Simulation summary

crystal & space group & functional & result \\
\hline
Ti5Rh6Sn & Immm & r2SCAN meta-GGA & mean Bader charge (Ti) 1.43 e; mean Bader charge (Rh) -1.26 e; mean Bader charge (Sn) 0.44 e \\
Ir$_4$FeY$_2$P$_3$ & #115 & r2SCAN meta-GGA & mean Bader charge (Y) 1.81 e; mean Bader charge (Fe) 0.52 e; mean Bader charge (Ir) -0.84 e; mean Bader charge (P) -0.26 e \\
Zn$_2$YSi$_2$ & #139 & r2SCAN meta-GGA & mean Bader charge (Y) 1.63 e; mean Bader charge (Zn) 0.07 e; mean Bader charge (Si) -0.88 e \\
ZnRh$_3$La$_3$ & #63 & r2SCAN meta-GGA & mean Bader charge (La) 1.29 e; mean Bader charge (Rh) -1.28 e; mean Bader charge (Zn) -0.04 e \\
Cs$_3$GeTe$_3$ & #15 & r2SCAN+rVV10 & mean Bader charge (Cs) 0.76 e; mean Bader charge (Ge) 0.38 e; mean Bader charge (Te) -0.89 e \\
CaCu5-type Ni$_5$Yb & - & r2SCAN meta-GGA & mean Bader charge (Yb) 1.49 e; mean Bader charge (Ni) -0.30 e \\
TiMn$_2$CdO$_6$ & #146 & r2SCAN+U & mean Bader charge (Cd) 1.34 e; mean Bader charge (Mn) 1.80 e; mean Bader charge (Ti) 2.36 e; mean Bader charge (O) -1.22 e \\
HfRhBa$_2$O$_6$ & #225 & r2SCAN meta-GGA & mean Bader charge (Ba) 1.58 e; mean Bader charge (Rh) 1.64 e; mean Bader charge (Hf) 2.63 e; mean Bader charge (O) -1.24 e \\
GaZn$_3$Cu$_2$ & #12 & r2SCAN meta-GGA & mean Bader charge (Cu) -0.25 e; mean Bader charge (Zn) 0.14 e; mean Bader charge (Ga) 0.09 e \\
ZnPt$_3$Ta$_2$ & #123 & r2SCAN meta-GGA & mean Bader charge (Ta) 1.23 e; mean Bader charge (Pt) -1.01 e; mean Bader charge (Zn) 0.57 e \\
Na$_4$SeO$_5$ & #2 & r2SCAN meta-GGA & mean Bader charge (Na) 0.87 e; mean Bader charge (Se) 2.77 e; mean Bader charge (O) -1.25 e \\
Sn$_7$Ga$_2$Ba$_3$ & #10 & r2SCAN meta-GGA & mean Bader charge (Ba) 1.21 e; mean Bader charge (Ga) -0.22 e; mean Bader charge (Sn) -0.46 e \\
CuS$_2$O$_7$ & #2 & r2SCAN+U & mean Bader charge (Cu) 1.43 e; mean Bader charge (S) 4.01 e; mean Bader charge (O) -1.35 e \\
U$_3$CoCs$_2$O$_{12}$ & #166 & r2SCAN+U & mean Bader charge (Cs) 0.91 e; mean Bader charge (Co) 1.77 e; mean Bader charge (U) 3.05 e; mean Bader charge (O) -1.06 e \\
Na2CrNpO6 & P21/c & r2SCAN+U & mean Bader charge (Na) 0.89 e; mean Bader charge (Cr) 1.95 e; mean Bader charge (Np) 2.91 e; mean Bader charge (O) -1.11 e \\
Y2CuN & Cmcm & r2SCAN meta-GGA & mean Bader charge (Y) 1.65 e; mean Bader charge (Cu) -1.30 e; mean Bader charge (N) -2.01 e \\
C$_7$H$_{12}$O$_4$ & #2 & r2SCAN+rVV10 & mean Bader charge (C) 0.39 e; mean Bader charge (H) 0.19 e; mean Bader charge (O) -1.25 e \\
GaSc$_6$As$_2$S$_3$ & #12 & r2SCAN meta-GGA & mean Bader charge (Sc) 1.63 e; mean Bader charge (Ga) -1.71 e; mean Bader charge (As) -1.76 e; mean Bader charge (S) -1.53 e \\
ZrLaGe & #139 & r2SCAN meta-GGA & mean Bader charge (La) 1.20 e; mean Bader charge (Zr) 0.75 e; mean Bader charge (Ge) -1.94 e \\
AgSc$_2$La & #99 & r2SCAN meta-GGA & mean Bader charge (La) 0.57 e; mean Bader charge (Ag) -1.54 e \\
LaMg3Cu & P21/m & r2SCAN meta-GGA & mean Bader charge (La) 1.07 e; mean Bader charge (Mg) 0.54 e; mean Bader charge (Cu) -2.69 e \\
NiPt3Ag2 & P-3m1 & r2SCAN meta-GGA & mean Bader charge (Ni) 0.49 e; mean Bader charge (Pt) -0.29 e; mean Bader charge (Ag) 0.19 e \\
ZrCu3Si2 & C2/m & r2SCAN meta-GGA & mean Bader charge (Zr) 1.60 e; mean Bader charge (Cu) -0.22 e; mean Bader charge (Si) -0.47 e \\
AlZn$_4$Cu$_3$Y$_2$ & #115 & r2SCAN meta-GGA & mean Bader charge (Y) 1.73 e; mean Bader charge (Cu) -0.71 e; mean Bader charge (Zn) -0.59 e; mean Bader charge (Al) 1.03 e \\